| Formula | Theory | r(Al···I) of the scissile bond in the transition structure [Å] | Rigid-slab imaginary frequency at the first-order saddle point, given as a positive number [cm^-1] | net Bader charge on the adsorbate in the activated complex [e] | ZPE correction to the forward barrier [eV] |
|---|---|---|---|---|---|
| reaction Al(MeCp)I2* → Al(MeCp)I* + I* on Al-terminated D023-ZrAl3(110) | rev-vdW-DF2 | 3.31 | 22 | -1.22 | -0.01 |